First-principles data

Mg2CdPAs [P3m1], Cu substituting for Cd, 1 in 6
functional: PET-MAD-S 1.6 (machine-learned potential)
energy of substitution: 0.34 eV

Pb3ZrTi2O9 [P4mm], point defect N_O (site 6 of 6), 1 in 18
functional: r²SCAN
energy of substitution: 5.17 eV

In3Ga2As2Sb3 [Cm], point defect Si_As (next to 3 Ga and 1 In), 1 in 6
functional: PBEsol
energy of substitution: 0.90 eV

Heusler VMn2Al [Fm-3m], point defect Zn_Al, 1 in 8
functional: PBEsol
remark: doubtful
energy of substitution: 1.17 eV

stishovite (silica) [P42/mnm], point defect F_O, 1 in 16
functional: PBE+D3(BJ)
remark: doubtful: it includes the strain energy of another functional's geometry
energy of substitution: 4.47 eV

GaAl2P2As [P3m1], Hg substituting for Al (next to 3 As and 1 P), 1 in 8
functional: SevenNet-l3i5 (machine-learned potential)
energy of substitution: 1.82 eV

HfZrSi2O8 [I-4], point defect Ga_Si (site 1 of 2), 1 in 4
functional: PBE
energy of substitution: 4.61 eV

In2Ga2SSe3 [P3m1], point defect Cd_Ga (site 2 of 2), 1 in 8
functional: PBE+D3
remark: doubtful: it includes the strain energy of another functional's geometry
energy of substitution: 0.70 eV

palladium monosilicide (PdSi) [P213], point defect Sn_Si, 1 in 16
functional: r²SCAN
energy of substitution: 0.24 eV

PdNiGeSi [P21], point defect Cu_Ni, 1 in 8
functional: r2SCAN+rVV10
remark: doubtful: it includes the strain energy of another functional's geometry
energy of substitution: 0.97 eV

SnGeSiN4 [Pm], Ga substituting for Sn (site 1 of 2), 1 in 4
functional: PBE
energy of substitution: -0.55 eV

NbMoSe3Te [P3m1], point defect Fe_Nb, 1 in 4
functional: PBEsol
remark: doubtful: it includes the strain energy of another functional's geometry
energy of substitution: 1.28 eV

Th2N2BrCl [P21/m], point defect S_Br, 1 in 4
functional: r²SCAN
energy of substitution: 2.13 eV

SnReS3Se [P3m1], point defect Ta_Sn, 1 in 4
functional: PBE+D3(BJ)
energy of substitution: -2.31 eV

Pt4S2Se3Te3 [P3m1], point defect P_Te (site 2 of 3), 1 in 9
functional: PBE+D3(BJ)
energy of substitution: -0.17 eV

rutile titanium dioxide [P42/mnm], point defect In_Ti, under +1.2% of biaxial strain in the (001) plane, 1 in 8
functional: PET-OMAD-S+D3(BJ) (machine-learned potential)
energy of substitution: 6.21 eV

Ti2VPt [Fm-3m], point defect Zn_Pt, 1 in 8
functional: PET-OMat-S (machine-learned potential)
energy of substitution: 1.98 eV

CSi9 [I-4m2], point defect P_Si (site 1 of 5), 1 in 45
functional: PET-OMAD-S (machine-learned potential)
energy of substitution: 0.06 eV

Al2InGaP3As [Cm], Mg substituting for Al (next to 2 As and 2 P), 1 in 12
functional: SevenNet-0 (machine-learned potential)
energy of substitution: 0.57 eV

V2AlC MAX phase [P63/mmc], Si substituting for Al, 1 in 8
functional: PBEsol
energy of substitution: -0.25 eV

BiSbSeTe2 [Cm], point defect Br_Te (site 1 of 4), 1 in 12
functional: PBE+D3(BJ)
energy of substitution: -0.26 eV

K3BiO3 [P213], point defect Cd_Bi, 1 in 4
functional: PBEsol
energy of substitution: 3.10 eV

In3GaTeSe3 [P3m1], point defect Si_Ga, 1 in 4
functional: PBEsol+D3
remark: doubtful: it includes the strain energy of another functional's geometry
energy of substitution: 1.39 eV

SnSi5C6 [P3m1], point defect P_C (site 1 of 6), 1 in 18
functional: PET-MAD-S 1.6 (machine-learned potential)
energy of substitution: 0.68 eV